First-principles data

Task: estimate the ωB97M-V/C-PCM//B3LYP-D4 result for H3PO4-mediated Hf–O bond scission in the HfO2 model cluster Hf(OH)3-OHf(OH)3 in water (1 more explicit water molecule(s), etchant 1 M, mechanism in which the metal first takes up the new group) (remark: this method missed its lab check; in ωB97M-V/SMD it lies below a neighboring minimum, so is no barrier from that side; includes the metal's uptake of water; the metal may hold too few waters; forms with a further bridge, which can be much lower, were left out).
Answer: Gibbs energy of the first transition state relative to the separated reactants (Hf-O forms, 25 °C) -60.3 kJ/mol

Task: estimate the ωB97M-V/SMD//B3LYP-D4 result for the aqueous cleavage of the Si-O bond of Si((CH2)3NH2)(OH)2-OSiH3 (a cluster model of a low-k film or a silane's monolayer) by water (helped by H3PO4) (3 additional explicit H₂O, etchant at 1 mol L⁻¹, associative reaction path) (remark: this method missed its lab check; in ωB97M-V/SMD it lies below a neighboring minimum, so is no barrier from that side).
Answer: Gibbs energy of the first transition state relative to the separated reactants (Si-O forms and H transfer, 25 °C) 32.7 kJ/mol